{"compound": "amorphous Si–P–B–O (16.6 at.% Si, 8.6 at.% P, 8 at.% B and 66.8 at.% O)", "method": "r2SCAN+rVV10", "remark": "a learned potential made the glass; the cells have voids", "Cahill-Pohl minimum thermal conductivity at 300 K [W/(m K)]": 0.98, "Cahill-Pohl minimum thermal conductivity at high temperature [W/(m K)]": 1.1, "longitudinal speed of sound [km/s]": 5.36, "transverse speed of sound [km/s]": 3.08}
{"compound": "amorphous Al–Ge–Zr–La–O (13.1 at.% Al, 10.9 at.% Ge, 6.9 at.% Zr, 5.5 at.% La and 63.6 at.% O)", "method": "r2SCAN+rVV10", "remark": "a learned potential made the glass", "Cahill-Pohl minimum thermal conductivity at 300 K [W/(m K)]": 1.0, "Cahill-Pohl minimum thermal conductivity at high temperature [W/(m K)]": 1.2, "longitudinal speed of sound [km/s]": 5.56, "transverse speed of sound [km/s]": 2.93}
{"compound": "amorphous Si–Al–O–N (35 at.% Si, 5.2 at.% Al, 23.3 at.% O and 36.4 at.% N)", "method": "r2SCAN+rVV10", "remark": "a learned potential made the glass", "Cahill-Pohl minimum thermal conductivity at 300 K [W/(m K)]": 1.5, "Cahill-Pohl minimum thermal conductivity at high temperature [W/(m K)]": 2.1, "longitudinal speed of sound [km/s]": 8.92, "transverse speed of sound [km/s]": 5.14}
{"compound": "amorphous Mg–Al–Si–O (16 at.% Mg, 14.4 at.% Al, 10.7 at.% Si and 58.9 at.% O)", "method": "r2SCAN+rVV10", "remark": "a learned potential made the glass", "Cahill-Pohl minimum thermal conductivity at 300 K [W/(m K)]": 1.3, "Cahill-Pohl minimum thermal conductivity at high temperature [W/(m K)]": 1.6, "longitudinal speed of sound [km/s]": 7.12, "transverse speed of sound [km/s]": 3.95}
{"compound": "amorphous Si66Al14Ti12B8 oxide", "method": "r2SCAN+rVV10", "remark": "a learned potential made the glass", "Cahill-Pohl minimum thermal conductivity at 300 K [W/(m K)]": 1.1, "Cahill-Pohl minimum thermal conductivity at high temperature [W/(m K)]": 1.2, "longitudinal speed of sound [km/s]": 5.69, "transverse speed of sound [km/s]": 3.39}
{"compound": "amorphous AsSeS (atomic ratio As:Se:S = 45:38:17)", "method": "r2SCAN+rVV10", "remark": "a learned potential made the glass; its conductivities tend to be high", "Cahill-Pohl minimum thermal conductivity at 300 K [W/(m K)]": 0.28, "Cahill-Pohl minimum thermal conductivity at high temperature [W/(m K)]": 0.29, "longitudinal speed of sound [km/s]": 2.32, "transverse speed of sound [km/s]": 1.23}
{"compound": "amorphous Si–Ca–Al–O (19.1 at.% Si, 10.3 at.% Ca, 8.8 at.% Al and 61.8 at.% O)", "method": "r2SCAN+rVV10", "remark": "a learned potential made the glass", "Cahill-Pohl minimum thermal conductivity at 300 K [W/(m K)]": 1.1, "Cahill-Pohl minimum thermal conductivity at high temperature [W/(m K)]": 1.2, "longitudinal speed of sound [km/s]": 5.96, "transverse speed of sound [km/s]": 3.42}
{"compound": "amorphous SiCN:H (48 at.% Si, 18 at.% C, 6 at.% N and 28 at.% H, 1.951 g/cm3)", "method": "r2SCAN+rVV10", "remark": "a learned potential made the glass; the alloy has partly unmixed", "Cahill-Pohl minimum thermal conductivity at 300 K [W/(m K)]": 1.2, "Cahill-Pohl minimum thermal conductivity at high temperature [W/(m K)]": 1.4, "longitudinal speed of sound [km/s]": 6.68, "transverse speed of sound [km/s]": 4.03}
{"compound": "amorphous GeAsSbTe (atomic ratio Ge:As:Sb:Te = 30:12:13:45)", "method": "r2SCAN+rVV10", "remark": "a learned potential made the glass; its conductivities tend to be high", "Cahill-Pohl minimum thermal conductivity at 300 K [W/(m K)]": 0.29, "Cahill-Pohl minimum thermal conductivity at high temperature [W/(m K)]": 0.29, "longitudinal speed of sound [km/s]": 2.48, "transverse speed of sound [km/s]": 1.38}
{"compound": "amorphous Zn–Sn–Ga–O (23.9 at.% Zn, 10.3 at.% Sn, 8.5 at.% Ga and 57.3 at.% O)", "method": "r2SCAN+rVV10", "remark": "a learned potential made the glass", "Cahill-Pohl minimum thermal conductivity at 300 K [W/(m K)]": 0.97, "Cahill-Pohl minimum thermal conductivity at high temperature [W/(m K)]": 1.1, "longitudinal speed of sound [km/s]": 5.22, "transverse speed of sound [km/s]": 2.64}
{"compound": "amorphous Sn–Ga–O (24.9 at.% Sn, 10.2 at.% Ga and 65 at.% O)", "method": "r2SCAN+rVV10", "remark": "a learned potential made the glass", "Cahill-Pohl minimum thermal conductivity at 300 K [W/(m K)]": 0.99, "Cahill-Pohl minimum thermal conductivity at high temperature [W/(m K)]": 1.1, "longitudinal speed of sound [km/s]": 5.46, "transverse speed of sound [km/s]": 2.77}
{"compound": "amorphous BC:H (48 at.% B, 37 at.% C and 15 at.% H, 2.484 g/cm3)", "method": "r2SCAN+rVV10", "remark": "a learned potential made the glass; the glass is under strong stress", "Cahill-Pohl minimum thermal conductivity at 300 K [W/(m K)]": 2.0, "Cahill-Pohl minimum thermal conductivity at high temperature [W/(m K)]": 4.5, "longitudinal speed of sound [km/s]": 13.0, "transverse speed of sound [km/s]": 7.64}
{"compound": "amorphous Ti–La–O (22.4 at.% Ti, 13.1 at.% La and 64.5 at.% O)", "method": "r2SCAN+rVV10", "remark": "a learned potential made the glass", "Cahill-Pohl minimum thermal conductivity at 300 K [W/(m K)]": 0.96, "Cahill-Pohl minimum thermal conductivity at high temperature [W/(m K)]": 1.1, "longitudinal speed of sound [km/s]": 5.40, "transverse speed of sound [km/s]": 2.75}
{"compound": "amorphous Al60La40 oxynitride with 44% N", "method": "r2SCAN+rVV10", "remark": "a learned potential made the glass", "Cahill-Pohl minimum thermal conductivity at 300 K [W/(m K)]": 0.97, "Cahill-Pohl minimum thermal conductivity at high temperature [W/(m K)]": 1.1, "longitudinal speed of sound [km/s]": 5.72, "transverse speed of sound [km/s]": 2.98}
{"compound": "amorphous Ge17Te83", "method": "r2SCAN+rVV10", "remark": "a learned potential made the glass; its conductivities tend to be high", "Cahill-Pohl minimum thermal conductivity at 300 K [W/(m K)]": 0.23, "Cahill-Pohl minimum thermal conductivity at high temperature [W/(m K)]": 0.23, "longitudinal speed of sound [km/s]": 2.14, "transverse speed of sound [km/s]": 1.16}
{"compound": "amorphous Zr–Ti–O (20 at.% Zr, 13.3 at.% Ti and 66.7 at.% O)", "method": "r2SCAN+rVV10", "remark": "a learned potential made the glass", "Cahill-Pohl minimum thermal conductivity at 300 K [W/(m K)]": 1.1, "Cahill-Pohl minimum thermal conductivity at high temperature [W/(m K)]": 1.3, "longitudinal speed of sound [km/s]": 6.18, "transverse speed of sound [km/s]": 3.27}
{"compound": "amorphous AsTeSe (atomic ratio As:Te:Se = 11:59:30)", "method": "r2SCAN+rVV10", "remark": "a learned potential made the glass; its conductivities tend to be high", "Cahill-Pohl minimum thermal conductivity at 300 K [W/(m K)]": 0.23, "Cahill-Pohl minimum thermal conductivity at high temperature [W/(m K)]": 0.23, "longitudinal speed of sound [km/s]": 2.11, "transverse speed of sound [km/s]": 1.14}
{"compound": "amorphous Hf79Zr11Lu10 oxide", "method": "r2SCAN+rVV10", "remark": "a learned potential made the glass", "Cahill-Pohl minimum thermal conductivity at 300 K [W/(m K)]": 0.92, "Cahill-Pohl minimum thermal conductivity at high temperature [W/(m K)]": 1.0, "longitudinal speed of sound [km/s]": 4.85, "transverse speed of sound [km/s]": 2.49}
{"compound": "amorphous Ta–Si–Ti–O (15.4 at.% Ta, 13.2 at.% Si, 2.2 at.% Ti and 69.2 at.% O)", "method": "r2SCAN+rVV10", "remark": "a learned potential made the glass", "Cahill-Pohl minimum thermal conductivity at 300 K [W/(m K)]": 0.82, "Cahill-Pohl minimum thermal conductivity at high temperature [W/(m K)]": 0.88, "longitudinal speed of sound [km/s]": 4.24, "transverse speed of sound [km/s]": 2.51}
{"compound": "amorphous AsTeSe (atomic ratio As:Te:Se = 16:6:78)", "method": "r2SCAN+rVV10", "remark": "a learned potential made the glass; its conductivities tend to be high", "Cahill-Pohl minimum thermal conductivity at 300 K [W/(m K)]": 0.23, "Cahill-Pohl minimum thermal conductivity at high temperature [W/(m K)]": 0.23, "longitudinal speed of sound [km/s]": 2.03, "transverse speed of sound [km/s]": 1.04}
{"compound": "amorphous GeSiAsSe (atomic ratio Ge:Si:As:Se = 11:10:17:62)", "method": "r2SCAN+rVV10", "remark": "a learned potential made the glass; its conductivities tend to be high", "Cahill-Pohl minimum thermal conductivity at 300 K [W/(m K)]": 0.25, "Cahill-Pohl minimum thermal conductivity at high temperature [W/(m K)]": 0.25, "longitudinal speed of sound [km/s]": 2.13, "transverse speed of sound [km/s]": 1.14}
{"compound": "amorphous Zn–Ga–Sn–O (23.3 at.% Zn, 17.1 at.% Ga, 3.5 at.% Sn and 56 at.% O)", "method": "r2SCAN+rVV10", "remark": "a learned potential made the glass", "Cahill-Pohl minimum thermal conductivity at 300 K [W/(m K)]": 0.98, "Cahill-Pohl minimum thermal conductivity at high temperature [W/(m K)]": 1.1, "longitudinal speed of sound [km/s]": 5.20, "transverse speed of sound [km/s]": 2.65}
{"compound": "amorphous Zn–In–W–O (24.6 at.% Zn, 9.8 at.% In, 6.6 at.% W and 59 at.% O)", "method": "r2SCAN+rVV10", "remark": "a learned potential made the glass", "Cahill-Pohl minimum thermal conductivity at 300 K [W/(m K)]": 0.84, "Cahill-Pohl minimum thermal conductivity at high temperature [W/(m K)]": 0.93, "longitudinal speed of sound [km/s]": 4.54, "transverse speed of sound [km/s]": 2.25}
{"compound": "amorphous Si–Zn–O (29.1 at.% Si, 6.4 at.% Zn and 64.5 at.% O)", "method": "r2SCAN+rVV10", "remark": "a learned potential made the glass", "Cahill-Pohl minimum thermal conductivity at 300 K [W/(m K)]": 0.97, "Cahill-Pohl minimum thermal conductivity at high temperature [W/(m K)]": 1.1, "longitudinal speed of sound [km/s]": 5.36, "transverse speed of sound [km/s]": 3.17}